According to DFT (r2SCAN), the Cl-doped (20-21)[1-210] symmetric tilt grain boundary in hcp Ru (substitutional (Ru replaced), solute loading 4.18 atoms per nm²) (remark: the solute changed the boundary's structure) has a shortest Cl-Ru contact of 2.32 Å, a minimum Cl-Cl distance of 2.70 Å, a Bader charge of the Cl solute of -0.53 e and a change in grain boundary normal expansion with respect to the clean boundary of -0.01 Å.